{"compound": "amorphous Al2O3 with 7.2 OH per nm²", "system": "1-hexyne adsorbed, 1.11 nm² cell, gas at 10 Pa", "method": "transition-state theory on ωB97M-V//r2SCAN+rVV10", "remark": "not checked against measurements; includes a surface proton's move; one patch of a glass that a learned potential made; the slab has a lower form", "log10 of the equilibrium fractional coverage by the intact molecule, ignoring reactions (250 °C)": -4.9}
{"compound": "a-SiO2 slab with 4.1 surface OH per nm²", "system": "diethylzinc adsorbed on a full inhibitor layer of (dimethylamino)trimethylsilane (bound by SiMe3(NMe2) + H* → SiC3H9* + C2H7N; 2.8 per nm²), 1.45 nm² cell, gas at 10 Pa", "method": "transition-state theory on HSE06-D3(BJ)//r2SCAN+rVV10", "remark": "not checked against measurements; one patch of a glass that a learned potential made; the slab has a lower form; with estimated vibrations", "log10 of the equilibrium fractional coverage by the intact molecule, ignoring reactions (250 °C)": -8.1}